{"compound": "NbCoB4", "space_group": "P6/mmm", "method": "DFT-r2SCAN", "reflectivity at 450 nm [%]": 54, "reflectivity at 550 nm [%]": 51, "reflectivity at 633 nm [%]": 55, "reflectivity at 650 nm [%]": 55}
{"compound": "hexagonal Hf2NbB6", "space_group": "P6/mmm", "method": "DFT-r2SCAN", "reflectivity at 450 nm [%]": 47, "reflectivity at 550 nm [%]": 47, "reflectivity at 633 nm [%]": 46, "reflectivity at 650 nm [%]": 47}
{"compound": "LaNiIn4", "space_group": "Pmma", "method": "DFT-r2SCAN", "reflectivity at 450 nm [%]": 57, "reflectivity at 550 nm [%]": 58, "reflectivity at 633 nm [%]": 64, "reflectivity at 650 nm [%]": 65}
{"compound": "hexagonal NbVB4", "space_group": "P6/mmm", "method": "DFT-r2SCAN", "reflectivity at 450 nm [%]": 49, "reflectivity at 550 nm [%]": 58, "reflectivity at 633 nm [%]": 68, "reflectivity at 650 nm [%]": 70}
{"compound": "Ag4AuBi", "space_group": "Pmma", "method": "DFT-r2SCAN", "reflectivity at 450 nm [%]": 69, "reflectivity at 550 nm [%]": 70, "reflectivity at 633 nm [%]": 71, "reflectivity at 650 nm [%]": 71}
{"compound": "tetragonal BaIn7", "space_group": "P4/mmm", "method": "DFT-r2SCAN", "reflectivity at 450 nm [%]": 69, "reflectivity at 550 nm [%]": 67, "reflectivity at 633 nm [%]": 63, "reflectivity at 650 nm [%]": 63}
{"compound": "rhombohedral Sr4CaMg2", "space_group": "R-3m", "method": "DFT-r2SCAN", "reflectivity at 450 nm [%]": 52, "reflectivity at 550 nm [%]": 61, "reflectivity at 633 nm [%]": 70, "reflectivity at 650 nm [%]": 70}
{"compound": "hexagonal ScHfB4", "space_group": "P6/mmm", "method": "DFT-r2SCAN", "reflectivity at 450 nm [%]": 48, "reflectivity at 550 nm [%]": 40, "reflectivity at 633 nm [%]": 36, "reflectivity at 650 nm [%]": 35}
{"compound": "tetragonal Ca2NiRhGe2", "space_group": "P-4m2", "method": "DFT-r2SCAN", "reflectivity at 450 nm [%]": 43, "reflectivity at 550 nm [%]": 45, "reflectivity at 633 nm [%]": 47, "reflectivity at 650 nm [%]": 47}
{"compound": "tetragonal RhZn3", "space_group": "I4/mmm", "method": "DFT-r2SCAN", "reflectivity at 450 nm [%]": 39, "reflectivity at 550 nm [%]": 50, "reflectivity at 633 nm [%]": 54, "reflectivity at 650 nm [%]": 55}
{"compound": "hexagonal ScAg4Sn", "space_group": "P6/mmm", "method": "DFT-r2SCAN", "reflectivity at 450 nm [%]": 50, "reflectivity at 550 nm [%]": 57, "reflectivity at 633 nm [%]": 60, "reflectivity at 650 nm [%]": 61}
{"compound": "tetragonal FeZnAl2", "space_group": "P4/mmm", "method": "DFT-r2SCAN", "reflectivity at 450 nm [%]": 57, "reflectivity at 550 nm [%]": 55, "reflectivity at 633 nm [%]": 58, "reflectivity at 650 nm [%]": 58}
{"compound": "rhombohedral YTiAs2", "space_group": "R-3m", "method": "DFT-r2SCAN", "reflectivity at 450 nm [%]": 43, "reflectivity at 550 nm [%]": 43, "reflectivity at 633 nm [%]": 39, "reflectivity at 650 nm [%]": 39}
{"compound": "WPt2Ge3", "space_group": "Pmc21", "method": "DFT-r2SCAN", "reflectivity at 450 nm [%]": 47, "reflectivity at 550 nm [%]": 48, "reflectivity at 633 nm [%]": 49, "reflectivity at 650 nm [%]": 49}
{"compound": "rhombohedral Mg3Cu8Sn", "space_group": "R3m", "method": "DFT-r2SCAN", "reflectivity at 450 nm [%]": 64, "reflectivity at 550 nm [%]": 69, "reflectivity at 633 nm [%]": 68, "reflectivity at 650 nm [%]": 68}
{"compound": "tetragonal Hf3Pd2Zn", "space_group": "P4mm", "method": "DFT-r2SCAN", "reflectivity at 450 nm [%]": 49, "reflectivity at 550 nm [%]": 49, "reflectivity at 633 nm [%]": 52, "reflectivity at 650 nm [%]": 52}
{"compound": "tetragonal Fe5Rh", "space_group": "P4/mmm", "method": "DFT-r2SCAN", "reflectivity at 450 nm [%]": 54, "reflectivity at 550 nm [%]": 56, "reflectivity at 633 nm [%]": 54, "reflectivity at 650 nm [%]": 54}
{"compound": "CoNi2AuN", "space_group": "P4/mmm", "method": "DFT-r2SCAN", "reflectivity at 450 nm [%]": 38, "reflectivity at 550 nm [%]": 47, "reflectivity at 633 nm [%]": 49, "reflectivity at 650 nm [%]": 49}
{"compound": "hexagonal Sc3C2Sb", "space_group": "P6_3/mmc", "method": "DFT-r2SCAN", "reflectivity at 450 nm [%]": 43, "reflectivity at 550 nm [%]": 47, "reflectivity at 633 nm [%]": 44, "reflectivity at 650 nm [%]": 43}
{"compound": "orthorhombic Pd3AuGa2", "space_group": "Ibam", "method": "DFT-r2SCAN", "reflectivity at 450 nm [%]": 51, "reflectivity at 550 nm [%]": 56, "reflectivity at 633 nm [%]": 63, "reflectivity at 650 nm [%]": 63}
{"compound": "orthorhombic RhTi6N4", "space_group": "Cmcm", "method": "DFT-r2SCAN", "reflectivity at 450 nm [%]": 48, "reflectivity at 550 nm [%]": 53, "reflectivity at 633 nm [%]": 58, "reflectivity at 650 nm [%]": 60}
{"compound": "hexagonal Hf4BiSbAs2", "space_group": "P-6m2", "method": "DFT-r2SCAN", "reflectivity at 450 nm [%]": 47, "reflectivity at 550 nm [%]": 43, "reflectivity at 633 nm [%]": 44, "reflectivity at 650 nm [%]": 44}
{"compound": "orthorhombic CaAg2SiTe4", "space_group": "I222", "method": "r2SCAN+rVV10", "reflectivity at 450 nm [%]": 38, "reflectivity at 550 nm [%]": 33, "reflectivity at 633 nm [%]": 33, "reflectivity at 650 nm [%]": 33}
{"compound": "orthorhombic CaPd", "space_group": "Pnma", "method": "DFT-r2SCAN", "reflectivity at 450 nm [%]": 43, "reflectivity at 550 nm [%]": 51, "reflectivity at 633 nm [%]": 56, "reflectivity at 650 nm [%]": 58}